Calculated properties

compound & symmetry & case & method & remark & result \\
\hline
an interstitial O2 molecule in amorphous In-Ga-Zn oxide (In:Ga:Zn = 1:3:6) & - & at a site beside a void where it rests at charge 0 as a triplet O2 molecule, with O bonded to Zn at 2.32 Å, and O bonded to no metal & r²SCAN & a learned potential made the glass; not checked against measurements, and a related check on crystals missed; one site in one model; includes a lasting rearrangement of the glass & transition level below conduction band (0/-2) 0.70 eV; transition level below conduction band (-1/-2) 0.54 eV \\
amorphous InGaZnO₄ & - & In atom (bonded to 6 O; 3.94 Å from the defect) at an O vacancy (charge 0; the missing O was bonded to 2 Ga and 1 Zn; nearest metals Ga at 1.6 Å, Zn at 1.6 Å, Ga at 1.7 Å, Zn at 3.1 Å and In at 3.3 Å) & LAK on r2SCAN geometries & such values missed their lab check, which had only other elements; a learned potential made the glass & quadrupole coupling C_Q of ¹¹⁵In -210 MHz \\
isolated neutral Se–Sb atom pair & - & lowest electronic state found, classical scattering, repulsive part of the potential, Sb projectile on a stationary Se target, lab-frame energy & scalar-relativistic r2SCAN & not checked against measurements & nuclear stopping cross section (at 254 eV) 596 eV Å²; nuclear stopping cross section (at 763 eV) 1130 eV Å²; nuclear stopping cross section (at 2542 eV) 2100 eV Å²; nuclear stopping cross section (at 7625 eV) 3290 eV Å² \\
nickel monoaluminide & No. 221 & molybdenum diffusion by exchange with a vacancy, Al-site substitutional–vacancy pair, vacancy also on the Al site & PBEsol on r2SCAN geometries & not checked against measurements; activation energies built on it missed their lab check & migration barrier (in all three dimensions) 2.31 eV; top of the highest hop in which the guest moves (above the lowest guest-vacancy pair) 2.31 eV \\
the aqueous conversion of [OsO4(OH)2]²⁻ (distorted octahedral, singlet) to [OsO5]²⁻ (trigonal bipyramidal, singlet) & - & balanced by liquid water & ωB97M-V/SMD//B3LYP-D4 with no outer waters & not checked against measurements & standard Gibbs energy change at 25 °C 1.8 kJ/mol \\
organosilicate glass (SiCOH) with 25% of its bridges as Si-CH₂-Si (Si₃₂C₁₆O₄₈H₃₂ model) & - & reaction Si-C + H2 → Si-H + H-C of one molecule with one Si-C bond, average of 3 typical bonds & PBE0-D3(BJ) on r2SCAN+rVV10 geometries & the same calculation in r2SCAN+rVV10 missed its lab check on reaction energies; the glass is a bond-switching model & reaction energy (from the free gas and the empty glass, negative if favourable) 0.48 eV \\
diamond cubic elemental silicon & No. 227 & Hfᵢ, charge +1, spin 3/2, about Td symmetry, nucleus: Si with 4 Si at 2.32 to 2.46 Å and 1 Hf at 2.52 Å, 2.52 Å from the atom with the most spin, mean of 4 alike & r2SCAN on HSE06 geometries & the isotropic part lacks core polarization & isotropic ²⁹Si hyperfine coupling a -5.48 MHz; axial ²⁹Si hyperfine coupling b (A∥ = a + 2b) -1.07 MHz \\
fcc Cu Σ13(431)[1̄11] STGB & - & - & PBEsol & not checked against measurements & work of separation 2.96 J/m² \\
originally adsorbate-free β-Si₃N₄(101̄0) with 4.5 × 10¹⁴ N atoms/cm² each replaced by 3 Cl & - & simulation cell with a 1.32 nm² cross-section parallel to the surface & r2SCAN+rVV10 & a rebuilt layer, which a real surface needn't reach & mean Bader charge before the modification (lifted surface Si bonded to 2 Cl of the added atoms) 3.14 e; mean Bader charge after the modification (lifted surface Si bonded to 2 Cl of the added atoms) 3.12 e; mean length of the intact back bonds to N before the modification (lifted surface Si bonded to 2 Cl of the added atoms) 1.699 Å; mean length of the intact back bonds to N after the modification (lifted surface Si bonded to 2 Cl of the added atoms) 1.746 Å \\
dissociation of adsorbed Mo(NH₃)Br₃ into adsorbed Mo(NH₂)Br₃ and H on Mo/N-terminated β-Mo₂N(001) & - & - & harmonic transition-state theory on rev-vdW-DF2 & this method missed its lab check on barriers; the barrier may be far too high, as the path may not begin at the reactant's lowest pose & log10 of the forward rate constant in s⁻¹ (200 °C) 7.9; log10 of the forward rate constant in s⁻¹ (300 °C) 8.7; log10 of the forward rate constant in s⁻¹ (400 °C) 9.3; log10 of the backward rate constant in s⁻¹ (300 °C, per site at unit coverages) -2.2 \\
the gas-phase reaction V(NtBu)(NH2)3 → V(NtBu)(NH2)2 + NH2 & - & - & a collision-limit estimate on r2SCAN-D4//PBE0-D3(BJ) & not checked against measurements & log10 of an upper bound on the high-pressure rate constant in s⁻¹ (200 °C) -16.0; log10 of an upper bound on the high-pressure rate constant in s⁻¹ (300 °C) -9.9; log10 of an upper bound on the high-pressure rate constant in s⁻¹ (400 °C) -5.6 \\
amorphous SiO₂ with 4.1 OH/nm² & - & reaction O-H* + HfCl4 → O-HfCl3* + HCl at a full inhibitor layer of trimethoxy(propyl)silane (bound by Si(nPr)(OMe)3 + H* → SiC5H13O2* + CH4O; 2.8 per nm²), less one molecule per cell,, at a gas pressure of 10 Pa, in a 1.45 nm² simulation cell & transition-state theory on optB88-vdW//r2SCAN+rVV10 & not checked against measurements; an unconfirmed saddle; one patch of a glass that a learned potential made; the separated products may be too high; the slab has a lower form; with estimated vibrations & log10 of the net rate per site in s⁻¹, ignoring competing reactions (150 °C) 4.2; log10 of the net rate per site in s⁻¹, ignoring competing reactions (250 °C) 4.1; log10 of the net rate per site in s⁻¹, ignoring competing reactions (350 °C) 4.1 \\
Ce in place of Hf at the head-to-tail 90° domain wall on (011) in polar orthorhombic (Pca21) HfO2 & - & a twin that exchanges b and c, by the operation (a,c,b), charge 0, defect at (0, 0, 0) of the non-polar parent's cell, one defect per 74 Å² of wall & LDA on r2SCAN+rVV10 geometries & not checked against measurements & size of its energy difference between the two domains 0.002 eV \\
near-interface regular Al–O bond, a-Al₂O₃ on a-InGaZnO₄ & - & 0.1 Å into the amorphous InGaZnO4 from interface 1, total charge 0, reaction: Al-O + H2 → Al-H + H-O & RPBE & one path at one site in one model; the bonds that change differ from those named; not checked against measurements & reaction energy (final less initial state) 1.51 eV \\
La-doped polar orthorhombic HfO₂ (Pca2₁) with La on 6.25% of cation sites and charge-compensating vacancies on 1.56% of O sites & - & (001) film, -3% epitaxial strain, one Hf₃₀La₂O₆₃ SQS supercell & PBEsol & not checked against measurements & lattice constant a 5.101 Å; lattice constant b 4.892 Å; lattice constant c 5.202 Å \\
polar orthorhombic (Pca21) HfO2 with Y on 6.25% of the cation sites and compensating vacancies on 1.56% of the O sites, with the dopants filling adjacent cation planes in turn, normal to the polar phase's b axis & - & stress-free, Hf30Y2O63 cell, uniform polarization reversal through the tetragonal structure & r²SCAN & the same calculation in r2SCAN+rVV10 missed its lab check; real films switch at far lower fields & intrinsic coercive field from the path's steepest slope (forward) 15.8 MV/cm; intrinsic coercive field from the path's steepest slope (backward) 12.8 MV/cm \\